We ran r2SCAN on orthorhombic TiGe₃O₈ [Cmmm] and found that its atomic volume is 10 Å3/atom.
We ran r2SCAN on trigonal ZrHfCaN₃ [P3m1] and found that its transparency bandwidth above the lowest plasmon energy is 0.19 eV, its width of the photon-energy range with indefinite permittivity is 0.44 eV, its CIELAB chroma C*ab is 17, its lightness in CIE L*a*b* colour space is 49, its CIELAB a* is 17 and its b* value is 0.0.